Calculated properties

Experiment gives In0.5Al0.5P (alloy, F-43m) a smallest direct gap of 2.61 eV (film, 6e+17 carriers per cm³, p-type cladding layer in laser structure, photoreflectance). ordered In$_{0.5}$Al$_{0.5}$P (P$\bar{4}$m2) was studied in r2SCAN, where its theoretical direct band gap equals 2.12 eV.
Within HSE06, KTP-type TlTiO(AsO$_{4}$) is found to have a theoretical direct band gap of 4.37 eV, a ρ of 5.65 g/cm3 and a signed distance to the hull of all other phases (positive above) of -39 meV atom⁻¹.
BaLaCuTe$_{3}$ (Cmcm) was studied in HSE06, where its theoretical direct band gap equals 1.65 eV.
Ca3SbP (Pm-3m) was studied in HSE06, where its theoretical direct band gap equals 1.22 eV.